Calculated properties

gamma-titanium monoaluminide [#123] was studied in WC, where its DOS near E<sub>F</sub> (about ±0.4 eV) equals 0.890 states/eV per atom. ordered Sr<sub>0.5</sub>Ca<sub>0.5</sub>AuGa [#12] was studied in GGA-PBEsol, where its DOS near E<sub>F</sub> (about ±0.4 eV) equals 0.538 states/eV per atom. Within r²SCAN, Be2Cd2SnPb3As8 [C2] is found to have a DOS near E<sub>F</sub> (about ±0.4 eV) of 0.101 states/eV per atom and an E<sub>mix</sub> (ref. BeCdSn<sub>2</sub>As<sub>4</sub> and BeCdPb<sub>2</sub>As<sub>4</sub>, both I-4) of -1.904 meV atom⁻¹. Within r²SCAN, Te-site P (P<sub>Te</sub>) (site 1 of 2) in ordered HfS<sub>0.4</sub>Se<sub>1.2</sub>Te<sub>0.4</sub> [#156] (1 of 6 replaced) is found to have a DOS near E<sub>F</sub> (about ±0.4 eV) of 0.122 states/eV per atom. Within rev-vdW-DF2, S-site C (C<sub>S</sub>) (site 4 of 4) in tantalum copper sulfide Ta<sub>2</sub>CuS<sub>4</sub> [#156] (1 of 16 replaced) is found to have a DOS near E<sub>F</sub> (about ±0.4 eV) of 0.438 states/eV per atom. Within GGA-PBEsol, Ir-site Mn (Mn<sub>Ir</sub>) (4-fold site) in lanthanum iridium copper phosphide La<sub>2</sub>Ir<sub>3</sub>CuP<sub>4</sub> [#21] (1 of 9 replaced) (remark: doubtful: it relaxed to a cell whose proportions differ from the given one's by over 8%) is found to have a DOS near E<sub>F</sub> (about ±0.4 eV) of 0.407 states/eV per atom, a spin polarisation in the vicinity of the Fermi level of -8.30 %, a total magnetization of the cell of 3.339 Bohr magnetons and a largest local spin magnetic moment μ<sub>spin</sub> of 2.999 Bohr magnetons. Within GGA-PBEsol, a neutral O interstitial defect (O<sub>i</sub>) in La<sub>5</sub>Ru<sub>2</sub>Sn intermetallic [#69] (32-atom supercell) is found to have a DOS near E<sub>F</sub> (about ±0.4 eV) of 0.799 states/eV per atom. A neutral La vacancy in LaY2AlC [P4/mmm] (40-atom cell) was studied in HSE, where its DOS near E<sub>F</sub> (about ±0.4 eV) equals 0.511 states/eV per atom. Within r²SCAN+SOC, Ti3MnRh2 [P4/mmm] is found to have a DOS near E<sub>F</sub> (about ±0.4 eV) of 0.700 states/eV per atom. the cobalt indium sulfide Co<sub>4</sub>InS<sub>8</sub> [#216] was studied in GGA-PBEsol, where its DOS near E<sub>F</sub> (about ±0.4 eV) equals 0.684 states/eV per atom. Within r²SCAN, a neutral missing Bi atom (V<sub>Bi</sub>) in Hf<sub>3</sub>Zr<sub>3</sub>GaBi<sub>2</sub> intermetallic [#189] (27-atom supercell) is found to have a DOS near E<sub>F</sub> (about ±0.4 eV) of 0.594 states/eV per atom. A neutral Eu vacancy (next to 3 Cu, 6 P and 3 Zn) in Eu3Cu2Zn2P4 [P-3m1] (33-atom cell) was studied in GGA-PBEsol, where its DOS near E<sub>F</sub> (about ±0.4 eV) equals 1.817 states/eV per atom, its spin polarisation in the vicinity of the Fermi level equals 96.94 %, its total magnetization of the cell equals 54.16 Bohr magnetons and its largest local spin magnetic moment μ<sub>spin</sub> equals 6.679 Bohr magnetons.